compound & space group & functional & result \\
\hline
SrHgNiF6 & P-31c & hybrid DFT (HSE06) & calculated Eg 4.14 eV \\
AuCu3-type UGe3 & Pm-3m & DFT (r2SCAN) & density of states at the Fermi level with spin-orbit coupling 0.69 per eV per atom \\
Li8TiO6 & P63cm, hexagonal & r2SCAN + SOC & valence-band spin splitting 0.00 meV; conduction band spin-splitting energy 0.00 meV \\
Sc3Pt2AuIn3 & P-62m & DFT (r2SCAN) & real part ε1 of the complex permittivity for 633 nm light -0.18; imaginary part of the dielectric function at 633 nm 30 \\